[r2SCAN] alpha-Al2O3 [R-3c, #167], C–Y defect pair (C_Al–Y_Al), C1 geometry, q = +2: interatomic distance d_C–O from the defect C, averaged over 3 adjacent O atoms = 1.294 Å, net μ_spin = 1 μB